cubic Pb₂ScNbO₆ (Fm3̄m, #225)
functional: PBE+rVV10L
remark: doubtful: it includes the strain energy of another functional's geometry
heat of formation: -2.37 eV per atom

PrMn3FeB (P6/mmm)
functional: DFT (PBE)
heat of formation: 0.01 eV per atom

Li₃Fe₃PtO₈ (R3̄m, #166)
functional: DFT (PBEsol)
remark: not the ground state
heat of formation: -1.36 eV per atom

In2CO (R-3m)
functional: DFT (PBEsol)
heat of formation: 0.04 eV per atom

Ta₃MoSe₆ (R3, #146)
functional: DFT (PBEsol)
heat of formation: -0.54 eV per atom

MgSn5O6 (P4mm)
functional: PBE+D3(BJ)
heat of formation: -1.51 eV per atom

PtCo₂NiSi₈ (R3m, #160)
functional: SevenNet-l3i5 (machine-learned potential)
heat of formation: -0.46 eV per atom

SiGe (I4̄m2, #119)
functional: r2SCAN+SOC
remark: doubtful: it includes the strain energy of another functional's geometry
heat of formation: 0.45 eV per atom

ScAlN₂ (R3̄m, #166)
functional: r2SCAN meta-GGA
heat of formation: -1.76 eV per atom

Nb₆BiSb (Pm3̄, #200)
functional: PET-MAD-S 1.6 (machine-learned potential)
heat of formation: -0.20 eV per atom

MnPtNi₂ (Pmm2, #25)
functional: DFT (PBEsol)
remark: doubtful: it includes the strain energy of another functional's geometry
heat of formation: -0.17 eV per atom

Ti₂MoN₃ (Immm, #71)
functional: r2SCAN meta-GGA
heat of formation: -1.42 eV per atom

B₂NP (R3m, #160)
functional: DFT-LDA
heat of formation: -0.49 eV per atom

WMoN2 (Cm)
functional: DFT (PBEsol)
heat of formation: -0.51 eV per atom

VTeClBr (Imm2)
functional: PBE+D3(BJ)
heat of formation: -0.71 eV per atom

MgSnAs₂ (P3m1, #156)
functional: DFT-LDA
heat of formation: -0.21 eV per atom